Calculated properties

rev-vdW-DF2 run on Sr-Pd-Au-Ga compound SrPdAuGa2 [Cmme], neutral point defect V_{Pd}, 30-atom cell finished: density of states within about 0.4 eV of the Fermi energy = 0.473 states/eV per atom
r2SCAN+D3(BJ)-ATM+SOC run on Ba-Pd-Zn compound Ba3Pd4Zn4 [I-42m], point defect In_{Zn}, 1 in 12 finished: density of states within about 0.4 eV of the Fermi energy = 0.515 states/eV per atom
r2SCAN run on V-Ru-Ga compound VRuGa [I4mm] finished: density of states within about 0.4 eV of the Fermi energy = 0.597 states/eV per atom
r2SCAN+D3(BJ)-ATM run on BaAg2AlSe4 [I222], neutral Al vacancy, 32-atom cell finished: density of states within about 0.4 eV of the Fermi energy = 0.294 states/eV per atom
PBEsol run on Ta-Ni-Zn compound TaNi14Zn [P4/mmm], neutral point defect O_{i}, 32-atom cell finished: density of states within about 0.4 eV of the Fermi energy = 1.315 states/eV per atom, spin polarization P close to the Fermi level = -38.15 %, net spin magnetic moment per cell = 9.4 μB, maximum local spin moment = 0.642 μB
LDA run on Pd-Sn compound Pd13Sn2 [P-1] finished: density of states within about 0.4 eV of the Fermi energy = 1.029 states/eV per atom
HISS run on zinc niobium fluoride (ZnNbF6) [R-3], neutral point defect F_{i}, 32-atom cell (remark: doubtful: the average over energy may be far from the value at the Fermi level itself, and can even change the other way) finished: density of states within about 0.4 eV of the Fermi energy = 0.347 states/eV per atom
r2SCAN+SOC run on Ti-Cu-Sn compound Ti2CuSn [P4/mmm], point defect Au_{Cu}, 1 in 8 finished: density of states within about 0.4 eV of the Fermi energy = 0.955 states/eV per atom
PBEsol run on Cu-Al compound Cu2Al3 [P-3m1], point defect Ca_{Cu}, 1 in 12 finished: density of states within about 0.4 eV of the Fermi energy = 0.298 states/eV per atom
LDA run on ordered TaSe1.25S0.75 [Cm] finished: density of states within about 0.4 eV of the Fermi energy = 0.482 states/eV per atom
r2SCAN run on Sr-In compound Sr2In [P31m], neutral point defect V_{In} (9-fold site), 27-atom cell finished: density of states within about 0.4 eV of the Fermi energy = 0.694 states/eV per atom
LAK run on tantalum tungsten sulfide (TaWS4) [P-6m2], neutral point defect V_{W}, 24-atom cell finished: density of states within about 0.4 eV of the Fermi energy = 0.566 states/eV per atom
r2SCAN run on CaAu2GaGe [P4/nmm], neutral Ge vacancy, 30-atom cell finished: density of states within about 0.4 eV of the Fermi energy = 0.402 states/eV per atom
PBEsol run on Ba-Sr-Cu compound BaSr2Cu [R3m] finished: density of states within about 0.4 eV of the Fermi energy = 1.047 states/eV per atom
HSEsol run on Ti3VAl2C2 [P-3m1], B substituting for C (site 2 of 3), 25% B finished: density of states within about 0.4 eV of the Fermi energy = 0.302 states/eV per atom
optB88-vdW run on copper nickel phosphide (CuNiP) [F-43m] finished: density of states within about 0.4 eV of the Fermi energy = 0.591 states/eV per atom
SG4 run on Mg-Cu-Bi compound MgCu4Bi [F-43m], point defect Cd_{Bi}, 1 in 4 finished: density of states within about 0.4 eV of the Fermi energy = 0.239 states/eV per atom
MS1 run on PdPt2Sb2 [R-3m], In substituting for Sb, 1 in 14 finished: density of states within about 0.4 eV of the Fermi energy = 0.390 states/eV per atom
PBEsol+SOC run on V2MnCo9 [P4/mmm], Fe substituting for Co (site 1 of 4), 11.1% Fe (remark: doubtful) finished: density of states within about 0.4 eV of the Fermi energy = 1.130 states/eV per atom, net spin magnetic moment per cell = 0.217 μB, maximum local spin moment = 1.942 μB, max. abs. orbital moment on a single atom = 0.049 μB
vdW-DF-C09 run on Y-Au-Ga-Al compound Y2Au3Ga4Al [C222], point defect Li_{Ga} (site 3 of 3), 1 in 12 finished: density of states within about 0.4 eV of the Fermi energy = 0.401 states/eV per atom
r2SCAN+SOC run on LaPd2Ga [R-3m], Al substituting for Ga, 1 in 8 finished: density of states within about 0.4 eV of the Fermi energy = 0.532 states/eV per atom
PBEsol run on Sr-Zn-Al compound Sr2Zn3Al5 [P-4m2] (remark: doubtful) finished: density of states within about 0.4 eV of the Fermi energy = 0.345 states/eV per atom
HSE06+D3(BJ) run on Hf2Zr2NbS10 [P3m1], neutral Hf vacancy (site 2 of 2), 45-atom cell (remark: doubtful: the cells may differ in a second way, such as a distortion that only some of them made, so their differences needn't come from the stated change) finished: density of states within about 0.4 eV of the Fermi energy = 0.047 states/eV per atom
r2SCAN+rVV10 run on Ni-Cu compound NiCu3 [C2/m], neutral point defect O_{i}, 32-atom cell (remark: doubtful: the average over energy may be far from the value at the Fermi level itself, and can even change the other way) finished: density of states within about 0.4 eV of the Fermi energy = 0.463 states/eV per atom
PBEsol run on calcium rhodium palladium germanide (Ca2RhPd3Ge4) [P-4m2], neutral point defect V_{Pd} (4-fold site), 40-atom cell finished: density of states within about 0.4 eV of the Fermi energy = 0.456 states/eV per atom
PBEsol run on Ta-Mo compound TaMo7 [P4/mmm], neutral point defect V_{Ta}, 32-atom cell finished: density of states within about 0.4 eV of the Fermi energy = 0.616 states/eV per atom
HISS run on ordered Hf0.5Ti0.5NiGe2 [P4mm], substitutional vanadium impurity at the hafnium site, 1 in 4 finished: density of states within about 0.4 eV of the Fermi energy = 0.453 states/eV per atom
HSEsol run on Ti3Rh2NiGaAl2 [Amm2], neutral point defect N_{i}, 27-atom cell finished: density of states within about 0.4 eV of the Fermi energy = 0.288 states/eV per atom
PBEsol run on Si8CGe7 [Cm], neutral point defect V_{Si} (site 5 of 6), 32-atom cell finished: density of states within about 0.4 eV of the Fermi energy = 0.169 states/eV per atom
r2SCAN run on yttrium uranium oxide (YUO4) [I41/amd], point defect Pa_{U}, 1 in 4 (remark: doubtful) finished: density of states within about 0.4 eV of the Fermi energy = 0.067 states/eV per atom, spin polarization P close to the Fermi level = 98.31 %
vdW-DF run on Y-Rh-Ga compound Y6Rh5Ga [C2/m] finished: density of states within about 0.4 eV of the Fermi energy = 0.559 states/eV per atom
LDA run on ZrMoS2Te2 [P3m1], neutral point defect V_{S} (next to 3 Mo), 24-atom cell finished: density of states within about 0.4 eV of the Fermi energy = 0.599 states/eV per atom